- ZrTi3N4H4 [I4mm]: DFT (PBEsol) (remark: doubtful: the cell and its end members may not have kept one structure) E_mix (ref. ZrNH and TiNH, both P4/nmm) 14.24 meV per atom